DFT results

Compound & Symmetry & Functional & net spin moment [μB per atom] \\
\hline
K2Li6Pd & P-3m1 & r²SCAN & 0.00 \\